First-principles data

beta-Si3N4, Ir at the Si position (Ir_Si), charge state +1 by DFT (r2SCAN) -> QTAIM charge of a single N atom 1.8 Å away from the defect centre -1.64 e, mean Bader charge on 2 N atoms at 1.9 Å from the defect centre -1.79 e, QTAIM charge of a single N atom 2.0 Å away from the defect centre -1.79 e, QTAIM charge of a single N atom 2.6 Å away from the defect centre -2.21 e, QTAIM charge of a single Si atom 2.9 Å away from the defect centre 3.08 e, mean Bader charge on 2 Si atoms at 3.0 Å from the defect centre 3.09 e